Task: estimate the rev-vdW-DF2 result for Mo(CH3C(O)CC(CH3)O)(acac)2 adsorbed on Mo(110) (acac: acetylacetonate) (remark: some starts fell apart, so it may be short-lived).
Answer: length of the longest C-O bond within the adsorbed species 1.44 Å, C–H bond length in the adsorbate 1.15 Å and Mo–C bond length in the adsorbate 2.30 Å